hydroxylated α-cristobalite SiO2(101) with 4.9 single silanols per nm², etch step (*O)3Si(OH) + H2O(g) + H2O(g) → (*O)2Si(OH)2 + *OH + H2O(g) (H2O breaking the Si-O back bond, with a second H2O as the proton's relay), 1.63 nm² surface cell by r2SCAN+rVV10 -> Si-O distance at the transition state (a bond that the reaction forms) 1.74 Å, O-H distance at the transition state (a bond that the reaction forms, shorter of two) 1.02 Å, O-H distance at the transition state (a bond that the reaction forms, longer of two) 1.28 Å, O-H distance at the transition state (a bond that the reaction breaks, shorter of two) 1.16 Å, O-H distance at the transition state (a bond that the reaction breaks, longer of two) 1.57 Å, Si-O distance at the transition state (a bond that the reaction breaks) 1.83 Å
Si(100)-(2×1), with one H on each dimer atom, etch step (*Si)2(*SiH)SiCl + H2O(g) → (*Si)2SiCl(OH) + *SiH2 (H2O breaking the Si-Si dimer bond), 1.18 nm² cell by r2SCAN+rVV10 -> Si-O distance at the transition state (a bond that the reaction forms) 1.85 Å, Si-H distance at the transition state (a bond that the reaction forms) 2.09 Å, O-H distance at the transition state (a bond that the reaction breaks) 1.04 Å, Si-Si distance at the transition state (a bond that the reaction breaks) 3.12 Å, lower bound on the transition state's imaginary frequency 305 cm-1